First-principles data

r²SCAN predicts that an O atom (bonded to 4 In; 3.27 Å from the defect) at an O vacancy (charge 0; the missing O was bonded to 3 In; nearest metals In at 1.7 Å, In at 2.0 Å, In at 2.6 Å, Zn at 3.3 Å and In at 3.6 Å) in amorphous phase of In-Ga-Zn-O with 3:1:1 cation stoichiometry (remark: such values missed their lab check; a learned potential made the glass) has a C_Q (e²qQ/h) of ¹⁷O of -2.31 MHz and an electric-field-gradient (EFG) asymmetry η of 0.52.

PBE0-D3(BJ)//ωB97X-D3(BJ) predicts that the gas-phase dissociation Ga(NEtMe)2 → Ga(NEtMe) + NEtMe (remark: not checked against measurements) has a bond dissociation energy at 0 K of 0.98 eV.

r²SCAN predicts that the O-decorated Σ13(510)/[001] STGB in bcc-Mo (interstitial, 3.95 solute atoms per nm²) (remark: the solute changed the boundary's structure) has a nearest-neighbor O-Mo distance (shortest) of 2.02 angstrom, an oxygen solute charge by Bader partitioning of -1.23 e and a normal expansion relative to the clean grain boundary of 0.16 angstrom.

LAK on r2SCAN geometries predicts that an O atom (bonded to 1 In, 1 Ga and 1 Zn; 2.97 Å from the defect) at an O vacancy (charge 0; the missing O was bonded to 2 In and 1 Zn; nearest metals Zn at 1.6 Å, In at 1.9 Å, In at 1.9 Å, Ga at 3.3 Å and Zn at 3.6 Å) in a-InGaZnO₄ (cooling rate 3 K/ps) (remark: such values missed their lab check; a learned potential made the glass) has a C_Q (e²qQ/h) of ¹⁷O of 5.21 MHz.

r²SCAN gives molybdenum in an interstitial position in rutile TiO₂ in P4₂/mnm (remark: this charge state isn't settled) a Mo–O nearest-neighbour bond length for charge +6 of 1.77 angstrom, a Mo–O nearest-neighbour bond length for charge +2 of 2.00 angstrom, a Mo–O nearest-neighbour bond length for charge +1 of 2.04 angstrom and a Mo–O nearest-neighbour bond length for charge 0 of 2.05 angstrom.

PBE0-D3(BJ)//ωB97X-D3(BJ) predicts that Ni(CO)₂⁻ formation through loss of neutral NH₃ in DEA to gaseous Ni(CO)₂(NH₃) (remark: not checked against measurements; the double hybrid and the other functionals disagree) has a thermodynamic energy threshold E_thr at 0 K of 0.26 eV.

harmonic transition-state theory on optB88-vdW//rev-vdW-DF2 predicts that the reaction Co(EtCp)* + H* → Co* + EtCpH* on Co(0001) (EtCpH: 1-ethylcyclopentadiene) (remark: the same calculation in rev-vdW-DF2 missed its lab check on barriers; only an estimate, as no saddle converged) has a log₁₀(k1/s⁻¹), forward step, per site with θ = 1 for each adsorbed reactant, T = 200 °C of -10.3, a log₁₀(k1/s⁻¹), forward step, per site with θ = 1 for each adsorbed reactant, T = 300 °C of -6.3, a log₁₀(k1/s⁻¹), forward step, per site with θ = 1 for each adsorbed reactant, T = 400 °C of -3.6 and a log10 of the backward rate constant in site⁻¹ s⁻¹ at 300 °C and unit coverages of 2.5.

rev-vdW-DF2 gives the CN adlayer on the Si-terminated TaSi₂(101̄2) surface (1.53 nm² cell) a Φ at 6.5 adsorbates per nm² of 6.96 eV and an average Bader charge per adsorbate at a coverage of 6.5 nm⁻² of -1.41 e.

r²SCAN gives an O atom (neighbours Zn at 1.94 Å (which has 3 O), Zn at 2.01 Å (5 O), Zn at 2.01 Å (4 O), Zn at 2.06 Å (4 O); 2.79 Å from the defect) at an O vacancy (charge +1; the missing O was bonded to 4 Zn; nearest metals Zn at 1.8 Å, Zn at 1.9 Å, Zn at 2.4 Å, Zn at 3.0 Å and Zn at 3.1 Å) in amorphous gallium zinc oxide with an atomic Ga:Zn ratio of 1:5 (remark: not checked against measurements; a learned potential made the glass; this form is never the stable one in HSE06) an A_iso(¹⁷O) of -38.6 MHz, a smallest-magnitude principal value of the ¹⁷O hyperfine tensor of -29.5 MHz, a ¹⁷O hyperfine principal value (intermediate in magnitude) of -29.6 MHz and a largest-magnitude principal value of the ¹⁷O hyperfine tensor of -56.7 MHz.

rev-vdW-DF2//r2SCAN+rVV10 gives the reaction Ga* + HfCl4(g) → [1 Hf in Ga's place, with 1 Cl adsorbed]* + GaCl3(g) at a top Ga atom (originally bonded to 3 O) on adsorbate-free β-Ga₂O₃(010) (1.37 nm² cell) (remark: not checked against measurements; the surface is metastable, as it has a lower form) a ΔE of the conversion reaction of -2.12 eV.

transition-state theory on rev-vdW-DF2//r2SCAN+rVV10 gives tetrakis(dimethylamido)hafnium adsorbed on a full inhibitor layer of bis(dimethylamino)dimethylsilane (bound by SiMe2(NMe2)2 → SiC4H12N* + C2H6N*; 1.3 per nm²) on bare C54 TiSi₂(001) surface (1.57 nm² cell, gas at 10 Pa) (remark: not checked against measurements; the slab has a lower form; with estimated vibrations) a log10 of the equilibrium site occupancy (fraction of sites) by the intact molecule at 250 °C, neglecting reactions of -10.2.

GGA-PBEsol gives Ni diffusion along the Σ9 (221)[1-10] symmetric tilt grain boundary in fcc Ag (remark: the same calculation in r2SCAN missed its lab check; may depend on the cell's width) a Ni–V pair migration energy along [11̄0] (Ag sites) of 0.42 eV and a Ni–V pair migration energy along [114̄] (Ag sites) of 0.72 eV.